According to r²SCAN on HSE06 geometries, the H-Ge pair (H_{i}–Ge_{Al}) in AlN (charge +1, spin 1/2, about Cs symmetry, nucleus: Al with 4 N at 1.87 to 1.92 Å, 4.04 Å from the atom with the most spin, mean of 2 alike) (remark: this charge is never the stable one) has a ²⁷Al CQ of 3.73 MHz and an integrated spin magnetization in the atom's Voronoi volume of 0.008 electrons.